DFT results

monoclinic C3SiV6 (P21/m, monoclinic), wavelength: 633, thickness: 10 / PBEsol / mean absorption of a small sphere in water from 400 to 700 nm 13.9 μm² per μm³ / mean absorption of a small sphere in water from 700 to 1350 nm 4.3 μm² per μm³ / mean ε2 of the transitions between bands from 800 to 2500 nm 45.5
CaMgSn (Pnma) / r2SCAN / mean absorption of a small sphere in water from 400 to 700 nm 9.4 μm² per μm³
rhombohedral silver bismuthate (AgBiO3) (R-3, rhombohedral) / r2SCAN / mean absorption of a small sphere in water from 400 to 700 nm 16.9 μm² per μm³
hexagonal Ir3Ni2Sr (P6/mmm, hexagonal), wavelength: 633, thickness: 10 / PBEsol / mean absorption of a small sphere in water from 400 to 700 nm 10.0 μm² per μm³ / mean absorption of a small sphere in water from 700 to 1350 nm 3.2 μm² per μm³ / mean ε2 of the transitions between bands from 800 to 2500 nm 59.2
Sc2Sn5 (Pmmn), wavelength: 633, thickness: 10 / PBEsol / mean absorption of a small sphere in water from 400 to 700 nm 12.1 μm² per μm³ / mean absorption of a small sphere in water from 700 to 1350 nm 3.3 μm² per μm³ / mean ε2 of the transitions between bands from 800 to 2500 nm 58.5
Cu2ZnGeTe3S (Cm) / r²SCAN+rVV10 / mean absorption of a small sphere in water from 400 to 700 nm 7.2 μm² per μm³
rhombohedral Ga3Te (R-3m, rhombohedral), wavelength: 633, thickness: 10 / PBEsol / mean absorption of a small sphere in water from 400 to 700 nm 7.5 μm² per μm³ / mean absorption of a small sphere in water from 700 to 1350 nm 1.9 μm² per μm³ / mean ε2 of the transitions between bands from 800 to 2500 nm 64.0
rhombohedral Li3MgNi4O8 (R-3m, rhombohedral) / r2SCAN / mean absorption of a small sphere in water from 400 to 700 nm 11.7 μm² per μm³
monoclinic Cr2Te4Ti (C2/m, monoclinic) / r2SCAN / mean absorption of a small sphere in water from 400 to 700 nm 12.4 μm² per μm³
orthorhombic GeHfMn (Pnma, orthorhombic) / r2SCAN / mean absorption of a small sphere in water from 400 to 700 nm 13.2 μm² per μm³
PrY3Zn2 (P4/mmm) / r2SCAN / mean absorption of a small sphere in water from 400 to 700 nm 17.9 μm² per μm³
rhombohedral GeTeZr2 (R3m, rhombohedral) / r2SCAN / mean absorption of a small sphere in water from 400 to 700 nm 13.6 μm² per μm³